Compound & Space group & Case & Theory & Remark & Result \\
\hline
Ca-Pr-Mg-Pd compound Ca3Pr3Mg4Pd12 & R3m & - & r2SCAN & 4f moments left out & net magnetization 0.0 Bohr magnetons per atom \\
ThCuP2 (thorium copper phosphide) & P4/nmm & (102)-oriented surface & r2SCAN & - & NH3 adsorption energy ΔE_ads in the molecular state from r2SCAN -1.08 eV \\
CeCu2O3 (cerium copper oxide) & P63cm & - & HSE06 & - & theoretical lowest direct bandgap 2.26 eV \\
AlSb with 10% GaSb, doped with 10^19.9 cm⁻³ Zn, grown at 500 °C with anion share 0.55 & - & - & VASP (PBEsol) & - & log10 of the hole concentration in cm⁻³ 19.90; log₁₀(compensating charge density/cm⁻³) 14.37; base-10 logarithm of the equilibrium solubility in cm⁻³ 20.14; chemical-potential supersaturation -0.0949 eV \\
HO–Si(O)(O)–Si–SH surface dimer under +0.5% strain & - & - & PBE & - & destabilization energy from strain and crowding 0.44 eV per dimer \\
ZnTe with 10% CdTe, doped with 10^16.6 cm⁻³ As, grown at 500 °C with anion share 0.5 & - & - & HSE (33% exact exchange) defect energies in mass action & an upper limit & log₁₀(compensating charge density/cm⁻³) 12 \\
LaSrSbTe & P4/mmm & - & r²SCAN+rVV10 & - & net magnetization 0.0 Bohr magnetons per atom \\
Ca2Ir3Si (calcium iridium silicide) & R-3m & (0001)-oriented surface, same facet, different termination & r2SCAN & - & surface energy per unit area 1.3 J m-2 \\
CaSiN2 & I-42d & - & PBEsol, at the excited state's structure & - & energy depth of the 5d state of trivalent cerium below the conduction-band edge 1.51 eV \\
AcMgSi (actinium magnesium silicide) & P4/nmm & (103)-oriented surface & r2SCAN & - & surface energy per unit area 0.9 J m-2 \\
rock salt ScO & - & - & PBE & - & volume per atom 11 A^3/atom \\
CaAuSb (calcium gold antimonide) & P63/mmc & (10-12)-oriented surface & PBE & - & surface energy per unit area 0.5 J m-2 \\